Formula  Symmetry  Functional  Result
C$_{12}$H$_{9}$ClN$_{2}$O$_{4}$S  #9  r²SCAN+rVV10  shortest H–N distance 1.02 Å; shortest C–H distance 1.08 Å; shortest O–N distance 1.22 Å; NN C–C separation 1.38 Å; shortest O–S distance 1.44 Å; shortest C–Cl distance 1.73 Å
Li2YReN4  C2  r2SCAN  shortest Re–N distance 1.80 Å; shortest Li–N distance 1.97 Å; shortest Y–N distance 2.22 Å